Ta5Ru6Pt (001) (Immm), 6.3-Å-thick slab by optPBE-vdW → vacuum work function 4.92 eV
Sr2Bi2O2S3 (010) (C2/m), 4.0-Å-thick slab by r2SCAN → EA 2.41 eV
Cs2BaSrTe2F2 (P4mm) by HSE06 → m_e* 0.79 mₑ
PtNiPb2O6 (R3) by PBEsol (remark: not the ground state) → average DOS within approximately ±0.4 eV of the Fermi level 0.472 states/eV per atom, DOS spin polarization near E_F -5.79 %, largest atomic spin magnetic moment 1.190 μ_B
Mg2SeTe (P4/mmm), substitutional Sb impurity at the Te site (Sb_Te), 1-in-8 replacement by HSE06 (remark: doubtful: it includes the strain energy of another functional's geometry) → substitution energy E_sub 2.50 eV
CdGeN2 (I-42d), substitutional Ga impurity at the Cd site (Ga_Cd), 1-in-10 replacement by PET-OMAD-S (machine-learned potential) → substitution energy E_sub -0.96 eV
Ag12AlSn3 (P4/mmm) by HSE06 (remark: doubtful) → average DOS within approximately ±0.4 eV of the Fermi level 0.238 states/eV per atom
TiSiC2 (100) (P-4m2), 11.1-Å-thick slab by MS-PBEl → EA 3.69 eV
ScAlN2 (R3m), C substituting for N (next to 4 Sc), 1 in 16 by PET-OMat-S+D3(BJ) (machine-learned potential) → substitution energy E_sub 4.59 eV
NbCoB2 (Pnma) by AM05 → average DOS within approximately ±0.4 eV of the Fermi level 0.542 states/eV per atom
CaLaAgSe3 (Cmcm), neutral missing La atom (v_La), 36-site supercell, all Δμ = 0 relative to the elemental phases by HSE06 (remark: doubtful: it includes the strain energy of another functional's geometry) → formation energy 8.76 eV
NbMoS2Se2 (Imm2), substitutional I impurity at the S site (I_S) (next to 3 Nb), 25% I doping by MS0 → average DOS within approximately ±0.4 eV of the Fermi level 0.277 states/eV per atom
Rh2AsBi (100) (P2_1/c), 7.6-Å-thick slab by r2SCAN → vacuum work function 4.37 eV
Cu3BiSe4 (Pmn2_1) by SevenNet-l3i5 (machine-learned potential) → ΔH_f -0.20 eV per atom
Ga2AlPAs2 (C2), substitutional Mg impurity at the Ga site (Mg_Ga) (next to 3 As and 1 P), 1-in-12 replacement by vdW-DF2 → calculated largest energy gap near the Fermi level 1.048 eV, calculated HOMO-LUMO energy gap ΔE_HL 0.000 eV
beta-MoGe2, substitutional Cd impurity at the Ge site (Cd_Ge), 5.56% Cd doping by r2SCAN → average DOS within approximately ±0.4 eV of the Fermi level 0.311 states/eV per atom
In7RuSb8 (P-4m2), far pair by HISS → net μ_spin per cell 2 μ_B, largest atomic spin magnetic moment 0.889 μ_B
CaAu2GaAl (P4/nmm) by PBEsol → ΔH_f -0.63 eV per atom
NbRu3 (P63/mmc), (0001) surface, 6.5 Å film by r2SCAN → average nearest-neighbor distance 2.628 Å, slab thickness between the outermost nuclei 4.243 Å, shortest interatomic contact 2.590 Å
HfSn2S2Te4 (Cm) by rev-vdW-DF2 → Te–neighbour distance averaged over the 3 closest atoms 3.008 Å
TiPt2Ga (P63/mmc), (10-10) surface, 7.3 Å film by PBEsol → E_surf 2.29 J/m²
Mg2Sc2Cu (110) (I4/mmm), 9.2-Å-thick slab by SCAN+rVV10 → vacuum work function 3.64 eV
Cs2RhF4Cl2 (I4/mmm) by MS1 → largest atomic spin magnetic moment 0.757 μ_B
PtAl4Ge (P4/mmm), (101) surface, 3.4 Å film by HSE06 → average DOS within approximately ±0.2 eV of the Fermi level 0.227 states/eV per atom
Pb2SSe (I41/amd), (110) surface, 8.5 Å film by LDA (remark: doubtful: it includes the strain energy of another functional's geometry) → E_surf 0.43 J/m²
InGa4NAs4 (Cm), neutral As-on-Ga antisite (site 4 of 4), 30-atom cell by HSE06 → calculated HOMO-LUMO energy gap ΔE_HL 0.000 eV
Ba4SrCaN2Bi2 (Cmmm) by AM05 → calculated bandgap 0.00 eV
SrSnO3 (Imma), Si substituting for Sn, 25% Si by B3LYP+SOC → calculated largest energy gap near the Fermi level 3.377 eV, calculated HOMO-LUMO energy gap ΔE_HL 3.377 eV; vs observed: SrSnO3 (Pnma): optical gap = 3.88 eV (298 K, direct allowed transition, undoped, UV-visible absorption)
BaBiS2F (P4/nmm) by r2SCAN → hole effective mass (harmonic mean over directions) 0.337 mₑ
Ag2CuSnS4 (I-4) by PBEsol → average DOS within approximately ±0.4 eV of the Fermi level 0.522 states/eV per atom, polycrystalline shear modulus in the Voigt-Reuss-Hill approximation 16.86 GPa, Young's modulus (Voigt–Reuss–Hill average) 46.90 GPa, second-order elastic constant C11 84.57 GPa, second-order elastic constant C12 67.53 GPa, second-order elastic constant C13 64.52 GPa
ZrIr2In (I4/mmm) by r2SCAN+D3(BJ)-ATM → average volume per atom 17.0 Å3/atom
Ga5Al3N7P (Cm), substitutional In impurity at the Al site (In_Al) (site 2 of 3), 1-in-6 replacement by PBEsol → average DOS within approximately ±0.4 eV of the Fermi level 0.022 states/eV per atom